First-principles data

Within ωB97M-V/SMD//B3LYP-D4, the reaction of SiH(OH)₂-SiH₃ (a silicon cluster model) with H₃O⁺ in water that hydrolyzes the Si–Si bond (extra explicit H2O: 3, etchant: 1 mol/L, pathway: direct, no adduct) (remark: this method missed its lab check; probably too high, as the hydronium must stay beside the bond) is found to have a Gibbs energy barrier at 25 °C (largest rise from the reactants or any minimum reached first) of 140.8 kJ/mol, a log10 of the Eyring rate per bond in s⁻¹ (25 °C, 1 mol/L of etchant) of -11.9 and a log10 of the second-order Eyring rate constant per bond in L mol⁻¹ s⁻¹ (25 °C, dilute limit) of -11.9.
the aqueous oxidation of the Si-As bond of SiH2(OH)-AsH2 (a cluster model of arsenic-doped silicon) by H2O2 with HF (multi-step oxidation pathway, 3 extra explicit waters, 1 mol L⁻¹ pre-associated etchant) was studied in PBE0-D3(BJ)/SMD//B3LYP-D4 (remark: this method missed its lab check), where its Gibbs energy barrier at 25 °C (largest rise from the reactants or any minimum reached first) equals 70.2 kJ/mol and its log10 of the Eyring rate per bond in s⁻¹ (25 °C, 1 mol/L of preassociated etchant) equals 0.5.
Within ωB97M-V/C-PCM//B3LYP-D4, Si-O bond scission in SiF₃-OGa(OH)₂(H₂O) (Ga silicate cluster model) by aqueous F⁻ (associative pathway, 3 additional explicit waters, etchant concentration 1 mol/L) (remark: this method missed its lab check; the metal has fewer neighbors than in many solids, so may react far more easily than its film; the metal may hold too few waters; forms with a further bridge, which can be much lower, were left out) is found to have a Gibbs energy barrier at 25 °C (largest rise from the reactants or any minimum reached first) of 36.9 kJ/mol and a log10 of the Eyring rate per bond in s⁻¹ (25 °C, 1 mol/L of etchant) of 6.3.
Within LC-ωPBE-D3(BJ)/SMD//B3LYP-D4, Si-O scission of Si(C(CH₃)₃)(OH)₂-OSiH₃ by HF, aqueous phase, low-k or silane-monolayer cluster model (associative pathway, 3 additional explicit waters, etchant concentration 1 mol/L) (remark: this method missed its lab check) is found to have a Gibbs energy barrier at 25 °C (largest rise from the reactants or any minimum reached first) of 82.4 kJ/mol and a log10 of the Eyring rate per bond in s⁻¹ (25 °C, 1 mol/L of etchant) of -1.6.
the aqueous cleavage of the Ge-H bond of Ge(SiH3)3-H (a cluster model of SiGe) by water (helped by NH3) (3 further explicit waters, etchant at 1 mol/L, direct path with no adduct) was studied in ωB97M-V/SMD//B3LYP-D4 (remark: this method missed its lab check; ωB97M-V's barriers for Ge and SiGe are far above those from measured etch rates), where its Gibbs energy barrier at 25 °C (largest rise from the reactants or any minimum reached first) equals 147.7 kJ/mol, its log10 of the Eyring rate per bond in s⁻¹ (25 °C, 1 mol/L of etchant) equals -13.1 and its log10 of the second-order Eyring rate constant per bond in L mol⁻¹ s⁻¹ (25 °C, dilute limit) equals -13.1.
the aqueous cleavage of the Si-O bond of Si(CH3)2-O in the ring Si(CH3)2O(SiH2O) (a cluster model of a low-k organosilicate) by F⁻ (associative pathway, 3 additional explicit waters, etchant concentration 1 mol/L) was studied in DLPNO-CCSD(T)/CBS//B3LYP-D4 plus ωB97M-V/SMD solvation (remark: this method missed its lab check), where its Gibbs energy barrier at 25 °C (largest rise from the reactants or any minimum reached first) equals 39.2 kJ/mol and its log10 of the Eyring rate per bond in s⁻¹ (25 °C, 1 mol/L of etchant) equals 5.9.
Within ωB97M-V/SMD//B3LYP-D4, the aqueous cleavage of the Ti-O bond of Ti(OH)F2-OTi(OH)3 (a cluster model of TiO2) by HCl (3 further explicit waters, etchant at 1 mol/L, its parts already together, an alternative to the lowest path found, a path on which the metal first binds the new group) (remark: this method missed its lab check; the metal has fewer neighbors than in many solids, so may react far more easily than its film; the metal may hold too few waters; ωB97M-V's barriers on metals are below measured ones; forms with a further bridge, which can be much lower, were left out) is found to have a Gibbs energy barrier at 25 °C (largest rise from the reactants or any minimum reached first) of 47.3 kJ/mol.
Si–O bond cleavage in Si(OSiH₃)₃-OSiH₃ (SiO₂ cluster model) by HF with HCl in aqueous solution (associative route in 1 M pre-associated etchant with 3 extra explicit solvent waters, an alternative to the lowest-lying route located) was studied in ωB97M-V/C-PCM//B3LYP-D4 (remark: this method missed its lab check), where its Gibbs energy barrier at 25 °C (largest rise from the reactants or any minimum reached first) equals 85.1 kJ/mol.
Within LC-ωPBE-D3(BJ)/SMD//B3LYP-D4, the aqueous cleavage of the Si-O bond of Si(OSiH3)(OH)F-OSiH3 (a cluster model of SiO2) by H3PO4 with H3O⁺ (3 further explicit waters, etchant at 1 mol/L, its parts already together, associative path) (remark: this method missed its lab check) is found to have a Gibbs energy barrier at 25 °C (largest rise from the reactants or any minimum reached first) of 68.6 kJ/mol and a log10 of the Eyring rate per bond in s⁻¹ (25 °C, 1 mol/L of preassociated etchant) of 0.8.
the aqueous cleavage of the Si-F bond of Si(OH)3-F by water (no further explicit waters, etchant at 1 mol/L, associative path) was studied in DLPNO-CCSD(T)/CBS//B3LYP-D4 plus ωB97M-V/SMD solvation (remark: this method missed its lab check), where its Gibbs energy barrier at 25 °C (largest rise from the reactants or any minimum reached first) equals 142.2 kJ/mol and its log10 of the Eyring rate per bond in s⁻¹ (25 °C, in pure water) equals -12.1.
Within ωB97M-V/C-PCM//B3LYP-D4, the aqueous cleavage of the B-O bond of [B(OH)F2-OSiH3]⁻ (a cluster model of borosilicate glass) by HF with H3O⁺ (3 additional explicit waters, 1 M preassociated etchant, dissociative mechanism) (remark: this method missed its lab check) is found to have a Gibbs energy barrier at 25 °C (largest rise from the reactants or any minimum reached first) of 50.2 kJ/mol and a log10 of the Eyring rate per bond in s⁻¹ (25 °C, 1 mol/L of preassociated etchant) of 4.0.
the reaction of the F⁻ anion with the silicon nitride model compound Si(NH₂)₂(OH)-NHSiH₃ to break the Si–N bond under aqueous conditions (associative pathway, 2 additional explicit waters, etchant concentration 1 mol/L) was studied in r²SCAN-D4/SMD//B3LYP-D4 (remark: this method missed its lab check; ωB97M-V's Si-N barriers are far below those from measured etch rates), where its Gibbs energy barrier at 25 °C (largest rise from the reactants or any minimum reached first) equals 51.5 kJ/mol and its log10 of the Eyring rate per bond in s⁻¹ (25 °C, 1 mol/L of etchant) equals 3.8.
the breaking of the In-P bond in a cluster model of InP, In(OH)₂(H₂O)-PH₂, on reaction with HF in the aqueous phase (2 additional explicit waters, etchant concentration 1 mol/L, via initial coordination of the entering group to the metal) was studied in PBE0-D3(BJ)/SMD//B3LYP-D4 (remark: this method missed its lab check; the metal has fewer neighbors than in many solids, so may react far more easily than its film; the metal may hold too few waters; ωB97M-V's barriers on metals are below measured ones), where its Gibbs energy barrier at 25 °C (largest rise from the reactants or any minimum reached first, even off the path) equals 95.4 kJ/mol and its log10 of the Eyring rate per bond in s⁻¹ (25 °C, 1 mol/L of etchant) equals -3.9.
Within LC-ωPBE-D3(BJ)/SMD//B3LYP-D4, the aqueous cleavage of the Si-O bond of Si(SiH3)3-OH (a cluster model of silicon) by water (helped by H3PO4) (extra explicit H2O: 3, etchant: 1 mol/L, pathway: direct, no adduct) (remark: this method missed its lab check) is found to have a Gibbs energy barrier at 25 °C (largest rise from the reactants or any minimum reached first) of 70.4 kJ/mol and a log10 of the Eyring rate per bond in s⁻¹ (25 °C, 1 mol/L of etchant) of 0.5.
the aqueous-phase attack of the HF₂⁻ ion that cleaves the Si–N bond of SiF₃-N(SiH₃)₂ (a cluster representing silicon nitride) (associative pathway, 6 additional explicit waters, etchant concentration 1 mol/L) was studied in ωB97M-V/SMD//B3LYP-D4 (remark: this method missed its lab check; rough, as its top isn't a saddle; ωB97M-V's Si-N barriers are far below those from measured etch rates), where its Gibbs energy barrier at 25 °C (largest rise from the reactants or any minimum reached first) equals 38.2 kJ/mol, its log10 of the Eyring rate per bond in s⁻¹ (25 °C, 1 mol/L of etchant) equals 6.1 and its log10 of the second-order Eyring rate constant per bond in L mol⁻¹ s⁻¹ (25 °C, dilute limit) equals 6.1.
the oxidation of the Si–H bond in Si(OH)₃-H by ClO⁻ in water (reactants plus 3 explicit H2O, etchant conc. 1 M, multistep oxidative route) was studied in DLPNO-CCSD(T)/CBS//B3LYP-D4 plus ωB97M-V/SMD solvation (remark: this method missed its lab check; only the oxidant's O transfer was searched, and its Cl transfer may be much faster), where its Gibbs energy barrier at 25 °C (largest rise from the reactants or any minimum reached first) equals 70.3 kJ/mol and its log10 of the Eyring rate per bond in s⁻¹ (25 °C, 1 mol/L of etchant) equals 0.5.